Computed values

ωB97M-V/SMD//B3LYP-D4 with 12 explicit outer waters gives the reaction [MoO$_{2}$(C$_{2}$O$_{4}$)(H$_{2}$O)$_{2}$] + C$_{2}$H$_{2}$O$_{4}$ ⇌ [MoO$_{2}$(C$_{2}$HO$_{4}$)$_{2}$(H$_{2}$O)] + H$_{2}$O in aqueous solution (ligand, in any protonation state: oxalate) (remark: not checked against measurements, and ωB97M-V/SMD's mean absolute error on binding constants is 2.5 log units) a decimal logarithm of the equilibrium constant K at 25 °C of -3.7 and a ΔG°_rxn(25 °C) of 20.9 kJ mol⁻¹.
ωB97M-V/SMD//B3LYP-D4 with 12 explicit outer waters plus a DLPNO-CCSD(T) correction found without them gives the association of [SiO(OH)$_{3}$]⁻ with C$_{9}$H$_{7}$NO in aqueous solution, yielding [Si(C$_{9}$H$_{6}$NO)(OH)$_{4}$]⁻ (ligand, in any protonation state: 8-hydroxyquinolinate) (remark: not checked against measurements, and ωB97M-V/SMD's mean absolute error on binding constants is 2.5 log units) a decimal logarithm of the equilibrium constant K at 25 °C of -1.9.